Formula	System	Method	Remark	Length of the Al-Co bond to the adsorbed species [angstrom]
clean RuAl(110) surface	surface Al atom (bonded to 6 Ru and 4 Al, and to 2 C and Co of the adsorbate; 0.2 Å below the adsorbate-free surface's top heavy atom) beside intact adsorbed dicobalt hexacarbonyl tert-butylacetylene, coverage 1.00 per nm²	r2SCAN+rVV10	partly dissociated, with a bond stretched by over 18%; at best metastable, as a reacted form is lower	2.51